Simulation summary

formula	space group	system	theory	remark	result
Ba-Ga-Al compound BaGaAl	P4/nmm, no. 129	substitutional indium on the gallium site (InGa), substitution level 1/8	DFT-HSE06	-	computed gap between filled and empty levels 0.000 eV
pyrite-type PdS2	Pa-3	-	DFT-PBEsol	-	density of states within about 0.4 eV of the Fermi level 0.589 states/eV per atom
Hf2TiN (hafnium titanium nitride)	Immm, no. 71	-	PET-MAD-S 1.6 (machine-learned potential)	-	lowest optical phonon at the zone centre (negative if imaginary) 120.5 cm⁻¹
Pt2SnGeSe2	P21	-	rMS-RPBEl	doubtful: it includes the strain energy of another functional's geometry	energy of mixing from PtSnSe and PtGeSe in the Pca21 structure 22.09 meV/atom
NaAlPb2O6 (sodium aluminum lead oxide)	R3, no. 146	-	DFT-r2SCAN	doubtful	hole mass (harmonic mean over directions) 3.126 m_e
Ir (iridium)	P6_3/mmc, no. 194	(0001) surface, 11.1 Å thick film	DFT-PBEsol	-	density of states within about 0.2 eV of the Fermi level 1.214 states/eV per atom
Zr2CoGe (zirconium cobalt germanide)	Pmc2_1, no. 26	-	DFT-r2SCAN	-	lattice constant a 3.832 Å; lattice constant b 5.376 Å; lattice constant c 6.868 Å; density 7.370 g/cm³; mean distance to the nearest neighbour 2.578 Å; mean distance from Zr to its 7 nearest neighbours 2.787 Å
Ru-Ir-Ga compound RuIr6Ga	P4/mmm, no. 123	substitutional germanium on the gallium site (GeGa), substitution level 1/4	PET-OMat-S (machine-learned potential)	-	substitution energy 0.63 eV
PbRuTeO6	P312	-	DFT-HSE06	-	largest spin moment on one atom 1.536 μB
Sc4As3Te	P6_3/mmc, no. 194	substitutional bismuth on the arsenic site (BiAs) (site 1 of 2), x_Bi = 4.17%	r2SCAN+SOC	-	density of states within about 0.4 eV of the Fermi level 0.308 states/eV per atom
ordered Mg0.5Hg0.5S	Pmc2_1, no. 26	(010) surface, 21.0 Å thick film	DFT-r2SCAN	-	surface energy 0.25 J/m²
CdCl2-type cadmium bromide	-	-	r2SCAN+D3(BJ)	-	volume 28.9 Å³ per atom
Pt-In compound Pt3In2	P6_3/mmc, no. 194	substitutional yttrium on the platinum site (YPt), substitution level 1/24	DFT-r2SCAN	-	mean distance from the doped site to its 11 nearest neighbours 3.054 Å; change in volume per atom 2.793 %
Ga2AlAs2Sb	Imm2	-	DFT-HSE06	-	computed band gap 1.15 eV
CaLa3Ti4O12 (calcium lanthanum titanium oxide)	Pm, no. 6	substitutional sulfur on the oxygen site (SO) (site 7 of 8), substitution level 1/24	DFT-r2SCAN	-	density of states within about 0.4 eV of the Fermi level 0.394 states/eV per atom
CaMgY2Au4	R-3m	Cd substituting for Ca, 1 in 4	DFT-PBEsol	-	substitution energy 0.50 eV
Ta-Rh-Pt compound Ta6RhPt5	Immm, no. 71	neutral tantalum-site vacancy (VTa) (next to 7 Pt, 1 Rh and 4 Ta), supercell of 36 atoms	DFT-HSE06	-	density of states within about 0.4 eV of the Fermi level 0.505 states/eV per atom
Sc6SbS4	P2_1/m, no. 11	substitutional lead on the antimony site (PbSb), substitution level 1/4	SevenNet-0 (machine-learned potential)	-	substitution energy 0.75 eV
Nb5W4	I4/mmm	Hf substituting for Nb (8-fold site), 1 in 15	DFT-r2SCAN	-	lattice constant a 9.758 Å; lattice constant c 3.226 Å; mean distance from the doped site to its 8 nearest neighbours 2.870 Å; change in volume per atom 0.781 %
Ta-W-Mo compound Ta4W3Mo4	C2/m, no. 12	(110) surface, 8.9 Å thick film	DFT-r2SCAN	-	density of states within about 0.2 eV of the Fermi level 0.748 states/eV per atom
Mg-Zn-In compound Mg6ZnIn2	P-62m, no. 189	-	SevenNet-0 (machine-learned potential)	-	volume 22.1 Å³ per atom
K2Li2HfSe4 (potassium lithium hafnium selenide)	C2/m, no. 12	-	PET-MAD-S 1.6 (machine-learned potential)	-	volume 24.2 Å³ per atom
ordered InAs0.2Sb0.8	R-3m, no. 166	-	HSE12s	-	computed band gap 0.00 eV
BaCu2Ga5	C2/m	-	MGGAC	-	density of states within about 0.4 eV of the Fermi level 0.290 states/eV per atom
Li-Zr-Rh-Pb compound LiZrRhPb	F-43m, no. 216	(110) surface, 11.5 Å thick film	DFT-HSE06	-	computed band gap 0.21 eV
Hf3Ti3Ge2Si	P-62m, no. 189	(10-10) surface, 12.1 Å thick film	vdW-DF3-opt2	-	density of states within about 0.2 eV of the Fermi level 0.915 states/eV per atom
Ac2Cu2O5	C2/m	(100) surface, 12.7 Å film	DFT-HSE06	-	work function 4.03 eV
La2MoO6 (lanthanum molybdenum oxide)	I4_1/acd, no. 142	substitutional tungsten on the molybdenum site (WMo), substitution level 1/4	DFT-r2SCAN	doubtful	substitution energy -0.69 eV
InGaSe3 (indium gallium selenide)	Cc, no. 9	(010) surface, 17.9 Å thick film	HISS	-	computed band gap 2.33 eV
Cu2SiSeTe2	Cmc2_1, no. 36	-	DFT-r2SCAN	-	mean electron effective mass 0.44 electron masses
La2NiSb	Pnma	(010) surface, 11.2 Å film	DFT-PBEsol	-	computed band gap 0.00 eV
Sc-Ag-Au-Al compound Sc2AgAuAl2	P3, no. 143	-	rMS-RPBEl	doubtful: it includes the strain energy of another functional's geometry	energy of mixing from ScAuAl and ScAgAl in the P-62c structure 2.388 meV/atom